{"compound": "trigonal Ti₂S₃Se", "space_group": "P3m1, No. 156", "system": "neutral S-on-Se antisite (S_Se), supercell of 24 atoms", "method": "PBE+D3(BJ)", "mean outward displacement of first-shell atoms from the defect site [Å]": -0.042, "maximum atomic displacement in the host lattice [Å]": 0.112}
{"compound": "orthorhombic Nb₈C₃N₃", "space_group": "C222, No. 21", "method": "SCAN", "remark": "doubtful: it includes the strain energy of another functional's geometry", "ΔH_mix relative to Nb₄N₃ (I4/mmm) and Nb₄C₃ (I4/mmm) [meV/atom]": 9.501}
{"compound": "WMoN2", "space_group": "P3m1", "system": "(11-20) surface, 7.3 Å film", "method": "DFT (PBEsol)", "near-Fermi-level density of states (DOS, window half-width ≈ 0.2 eV) [states/eV per atom]": 0.461}
{"compound": "orthorhombic MgHf₂O₅", "space_group": "Cmcm, No. 63", "system": "(001) surface plane, 10.5 Å thick", "method": "PW91", "VBM depth below vacuum [eV]": 5.55}